Ca₂PdH₄ (Pnma, no. 62) by HSEsol -> formation energy -0.7 eV per atom
DyZnAsO (P4/nmm, no. 129) by r2SCAN -> volume 17 Å³ per atom
CaNb₂O₆ (calcium metaniobate) (P2₁/c, no. 14) by DD-r²SCANH with spin-orbit coupling -> excess of the least direct gap over the band gap by DD-r2SCANH 0.02 eV
double perovskite Sr₂DyTaO₆, gap: HSE06, wavelength: 470, thickness: 500 by r²SCAN with independent particles and HSE06's gap, where absorption reaches 1 per μm (remark: by direct transitions alone, 0.17 eV above the indirect gap) -> photon energy at which absorption reaches 1 per μm 5.67 eV
Li₄ZrO₄ (lithium orthozirconate) (Cmcm, no. 63) by r2SCAN -> net magnetic moment 0.0 μB per atom
Y₆UO₁₂ (R-3, no. 148) by HSE06 -> theoretical band gap 4.0 eV
Bi4Ga2S9 (P-3c1) by phonons at Γ and the response to a field (r²SCAN+rVV10) -> static permittivity, as AMSET was given it 40.1, polar phonon's effective energy 33 meV
Zn2NI (Pnma), (011) surface by r2SCAN -> surface energy 0.5 J/m²
β-pyrochlore CsW₂O₆ by r2SCAN -> volume 15 Å³ per atom
HgCd₂S₃ (Cc, no. 9), temperature: 300, bands: hse06, carriers: electrons, doping: 18 by AMSET without the carriers' screening of phonons (r²SCAN's bands fitted to HSE06's, without spin-orbit coupling) -> Seebeck coefficient with 10¹⁸ electrons per cm³ at 300 K by AMSET -229 μV/K, peak power factor with electrons at 300 K by AMSET 2.0 μW/(cm K²), peak power factor with electrons at 300 K by AMSET along the best axis 2.0 μW/(cm K²), ratio of the best axis's peak power factor with electrons at 300 K by AMSET to the worst axis's at that doping 1.0, peak figure of merit with electrons at 300 K for an assumed lattice 0.06
Li₂Sn₂Se₃ (C2/m, no. 12) by G0W0 with spin-orbit coupling -> theoretical band gap 0.9 eV
Ta₆Zn₇ (R-3m, no. 166) by anisotropic Eliashberg theory in r²SCAN -> superconducting temperature by anisotropic Eliashberg theory in r2SCAN 0.0 K
chalcopyrite CuBSe2 (I-42d) by r2SCAN -> least direct gap in r2SCAN, from whose bands the model starts 1.72 eV
CuGa₂AsS₂ (I-4m2, no. 119), wavelength: 355, thickness: 2000, diameter: 50, bias: 3, gap: HSE06, bands: hse06 by AMSET (on HSE06's bands) -> mobility of electrons in the photodiode 845.5 cm²/(V s), mobility of holes in the photodiode 119.9 cm²/(V s)
SrLaAl₃O₇ (Cmm2, no. 35) by r2SCAN -> bulk modulus 119 GPa
LiGe2Te3 (C2/m) by HSE06 -> theoretical least direct gap 1.36 eV